At the PBE0-D3(BJ) level, gaseous [ZrPh4]2 shows a shortest Zr-C bond length (center to ligand) of 2.215 Å, a longest Zr–C coordination distance at the Zr center of 2.514 Å, an IAO net atomic charge on the central zirconium atom of 1.34 e, a Q_Bader of the central Zr of 2.23 e and an internuclear distance between the central atoms of 3.373 Å. At the ωB97X-D3(BJ) level, gaseous ZrCp(NMe2)3 (name: (cyclopentadienyl)tris(dimethylamido)zirconium) shows a minimum center–ligand bond length r(Zr–C) of 2.515 Å, a longest Zr(center)–C(ligand) distance of 2.559 Å, a minimum center–ligand bond length r(Zr–N) of 2.046 Å, a longest Zr(center)–N(ligand) distance of 2.062 Å, a narrowest Cp-Zr-N angle of 110 degrees and a θ_max(Cp–Zr–N) of 116 degrees. According to ωB97X-D3(BJ), gaseous ZrCp(NH2) (name: amido(cyclopentadienyl)zirconium) has a minimum center–ligand bond length r(Zr–C) of 2.428 Å, a longest Zr(center)–C(ligand) distance of 2.566 Å, a r(Zr-N) of 2.071 Å and a Cp–Zr–N bond angle of 164 degrees. According to PBE0-D3(BJ), gaseous ZrCp2Br2 has a shortest Zr-C bond length (center to ligand) of 2.486 Å, a longest Zr–C coordination distance at the Zr center of 2.532 Å, a Zr-Br bond length (central atom to ligand) of 2.581 Å, an IAO net atomic charge on the central zirconium atom of 1.17 e and a Q_Bader of the central Zr of 2.10 e.